{"formula": "hexagonal BN", "case": "C–C defect pair (C(B)–C(N)), at the measured lattice, charge 0, atom: C with 1 C at 1.37 Å and 2 B at 1.50 Å, part of the defect", "xc": "PBEsol ΔSCF on r2SCAN geometries", "remark": "such values missed their lab check", "C 1s binding energy minus that of carbon substituting for nitrogen in charge state -1 [eV]": 2.74}
{"formula": "pristine GaN (10-10) facet", "case": "F atom (bonded to W, and to Ga of the surface; F-W 2.07 Å, F-surface Ga 1.98 Å) of intact adsorbed WF6, coverage 1.01 per nm²", "xc": "r2SCAN+rVV10", "remark": "partly dissociated, with a bond stretched by over 18%", "vertical offset Δz from the highest non-H atom of the pre-adsorption surface [Å]": 1.5}
{"formula": "N1 Zr1", "sg": "Fm-3m, No. 225", "case": "vacancy-mediated migration of Ir, on Zr's site, paired with a vacancy of Zr", "xc": "PBEsol on r2SCAN geometries", "remark": "the same calculation in r2SCAN missed its lab check", "activation energy of diffusion at a fixed vacancy concentration [eV]": 2.53}
{"formula": "SiH3 on Ni/Si-terminated NiSi(111) + 1.9 dmap/nm² precoverage", "case": "1.54 nm² cell, dmap: 1-dimethylamino-2-propoxide", "xc": "optB88-vdW//rev-vdW-DF2", "remark": "the same calculation in rev-vdW-DF2 missed its lab check on clean surfaces; the layer has a lower arrangement that the search missed", "formation energy relative to SiH4(g) and H2(g) [eV]": -0.91}